Computed values

## PdCo3Fe4 (110) surface (#141), thickness t = 4.1 Å
PBEsol results
density of electronic states g(E) within roughly 0.2 eV on either side of the Fermi level: 0.771 states/eV per atom
spin polarization P close to the Fermi level: -58.17 %
largest atomic spin magnetic moment: 2.966 μB

## MnNb2Ta2 (#139), titanium-for-tantalum substitution (Ti_Ta), 1/10 substitution
r²SCAN results
a-axis lattice constant: 3.162 Å
c-axis lattice parameter: 16.37 Å
average distance from the dopant site to its 14 nearest neighbors: 2.941 Å
relative change in volume per atom: -0.363 %

## NiRhSi4 (11-20) surface (#166), thickness t = 5.8 Å
r²SCAN+rVV10 results
surface formation energy: 1.69 J/m^2

## PtLa6Se5 (010) surface (#12), thickness t = 12.8 Å
r²SCAN+SOC results
calculated band gap E_g: 0.00 eV

## GaLa5Te8 (#82), neutral vacancy on the tellurium sublattice (V_Te) (site 1 of 2), 28-atom supercell, referenced to the pure elements
LDA results
remark: doubtful: it includes the strain energy of another functional's geometry
E_form: 3.07 eV

## hexagonal YSi2, iridium-for-silicon substitution (Ir_Si), 6.25% Ir doping
r²SCAN+rVV10 results
density of electronic states g(E) within roughly 0.4 eV on either side of the Fermi level: 0.383 states/eV per atom

## stannite-type SnCdCu2Te4, sulfur-for-tellurium substitution (S_Te), 6.25% S doping
revPBE0 results
remark: doubtful
calculated widest DOS gap near the Fermi level E_F: 1.283 eV

## Pd8Si2P (C2/m), (110) surface, 7.7 Å film
BLYP results
workfunction: 4.14 eV